DFT results

| crystal | space group | method | remark | highest optical phonon frequency at Γ [cm⁻¹] |
|---|---|---|---|---|
| Ti2IrGa3 | R-3m | PET-OMat-S (machine-learned potential) | without LO-TO splitting | 346 |
| AgAuPd2Sn4 | P-3m1 | HSE06 | without LO-TO splitting | 173 |
| BeLi2SiTe4 | I-42m | MACE-MPA-0 (machine-learned potential) | without LO-TO splitting | 430 |
| V2MoFe | Fm-3m | HSE06 | without LO-TO splitting | 288 |
| AsCoLa | I41md | HSE06 | doubtful: a missing or small moment may come from starting with too little spin, or none; without LO-TO splitting | 269 |
| SrMgPd2Cd | I-4m2 | PET-MAD-S 1.6 (machine-learned potential) | without LO-TO splitting | 229 |
| Cr6FeNi5 | Immm | MEAM (force field) | without LO-TO splitting | 321 |
| AlOsRuZr | F-43m | r2SCAN | without LO-TO splitting | 294 |